RbAuF6 (R-3) was studied in r²SCAN, where its mean Bader charge (Rb) equals 0.94 e, its mean Bader charge (Au) equals 2.21 e and its mean Bader charge (F) equals -0.53 e.

Sc5SbTe4 (Immm) was studied in r2SCAN+rVV10, where its mean Bader charge (Sc) equals 1.53 e, its mean Bader charge (Sb) equals -1.74 e and its mean Bader charge (Te) equals -1.47 e.